DFT results

Sn₂RuY₂ (space group C2/m, #12) by r2SCAN → ε2^inter(0.5 eV) 34, ε2^inter(0.75 eV) 26, ε2^inter(1 eV) 28, ε2^inter(1.25 eV) 25, ε2^inter(1.5 eV) 22, ε2^inter(2 eV) 17